crystal & space group & system & functional & remark & result \\
\hline
Al₆NiPt₂Ru₃ (010) & No. 65 & 6.4 Å film & r2SCAN & - & mean distance to the nearest neighbour 2.538 Å; distance between the film's outermost nuclei 4.222 Å; shortest distance between two atoms 2.515 Å \\
Sn2Ge2TeSe3 & - & sheet & PET-MAD-S 1.6 (machine-learned potential) & doubtful: it relaxed to a cell whose proportions differ from the given one's by over 8% & formation energy -0.17 eV/atom \\
BaO₆PbSn₂ & No. 38 & neutral lead on the tin site, 30-atom cell, from the pure elements & rev-vdW-DF2 & doubtful: it includes the strain energy of another functional's geometry & formation energy 2.23 eV \\
Na3In2CoO6 & C2/m & - & LDA & - & volume 11.0 Å³/atom \\
Ge₂NiPd & No. 31 & neutral vacancy on the nickel sublattice, 32-atom cell, from the pure elements & PBEsol & - & formation energy 1.32 eV \\
MoSi₈Ta₂W (010) & No. 35 & 4.0 Å film & PBEsol & - & surface energy 2.45 J/m2 \\
AuBr & P42/ncm & sheet, 5 layers & PBE+D3(BJ) & - & height between the outermost atoms 28.85 Å; mean spacing of the layers 6.208 Å \\
CdGaInSe₄ & No. 82 & neutral lithium in an interstitial position, 35-atom cell & r2SCAN & - & computed widest gap near the Fermi level 1.650 eV; computed gap between filled and empty levels 0.000 eV \\
B₄NbRe & No. 187 & neutral vacancy on the niobium sublattice, 48-atom cell & LDA & - & density of states within about 0.4 eV of the Fermi level 0.315 states/eV per atom \\
Au2InSn & Pmn21 & (100) surface, 8.1 Å film & r2SCAN & doubtful & density of states within about 0.2 eV of the Fermi level 0.329 states/eV per atom \\
FeCo2 & Cmcm & - & EAM (force field) & - & volume 11.2 Å³/atom \\
C₇Ge & No. 215 & calcium at the germanium position, 1 in 8 & LDA & - & net spin moment of the cell 2 μB; largest spin moment on one atom 0.296 μB \\